In<sub>3</sub>NAs<sub>2</sub> (P3m1), [0001] axis strained uniaxially by -1.5% by r2SCAN meta-GGA → mean atomic volume 23.7 A^3/atom
InPtCu<sub>2</sub> (I4/mmm), same cell size and shape as Rh<sub>2</sub>PtIn by r2SCAN meta-GGA → (ρλ)_c 7.918 10⁻¹⁶ Ω m²
W<sub>3</sub>NbS<sub>8</sub> (R-3m) by GFN1-xTB (tight binding) → mean atomic volume 16.4 A^3/atom
Ga<sub>2</sub>In<sub>3</sub>AsSb<sub>4</sub> (R3m), uniaxial [0001] strain of -2.25%, laterally clamped by PET-OMAD-S (machine-learned potential) (remark: without LO-TO splitting) → highest optical phonon frequency at Γ 247 cm-1
PdNa<sub>2</sub>S<sub>2</sub> (Cmc2<sub>1</sub>) by r2SCAN+rVV10 → directionally averaged hole effective mass (harmonic mean) 1.660 m0
CdMgRbCsP<sub>2</sub> (Pmm2) by rev-vdW-DF2 (remark: doubtful: it includes the strain energy of another functional's geometry) → energy relative to the composition-weighted average of CsRbMg<sub>2</sub>P<sub>2</sub> and CsRbCd<sub>2</sub>P<sub>2</sub> in their P4mm forms -6.690 meV atom⁻¹
TiPt4Al (Cmmm) by MACE-MPA-0 (machine-learned potential) → lowest ω<sub>opt</sub>(Γ) (< 0 if imaginary) 57.02 cm-1
TiTa<sub>5</sub>N<sub>6</sub> (Imm2) by LAK → formation energy per atom -1.34 eV/atom
BaS<sub>3</sub> (P-42<sub>1</sub>m), +0.5% isotropic strain within the (001) plane by HSE06 hybrid DFT → lattice strain Δd/d<sub>0</sub> of the (001) planes -0.293 %
zincblende AlAs (F-43m) by DFT (PBEsol) → Voigt–Reuss–Hill shear modulus 39.38 GPa, Young's modulus E in the Hill approximation 99.98 GPa, elastic stiffness c11 107.8 GPa, elastic stiffness c12 54.58 GPa, elastic stiffness c44 51.22 GPa [experiment: shear modulus = 42.4 GPa, Young's modulus = 116 GPa, C11 = 119.3 GPa (zinc blende, 300 K), C12 = 57.2 GPa (zinc blende, 300 K), C44 = 59.4 GPa (cubic, 298 K)]
ZrS<sub>2</sub>Br<sub>2</sub> (C2/m), +1% isotropic strain within the (001) plane by r2SCAN+D3(BJ) → calculated band gap 1.69 eV
CdBeSe<sub>2</sub> (Pmc2<sub>1</sub>) by PET-OMat-S (machine-learned potential) → lowest ω<sub>opt</sub>(Γ) (< 0 if imaginary) 44.21 cm-1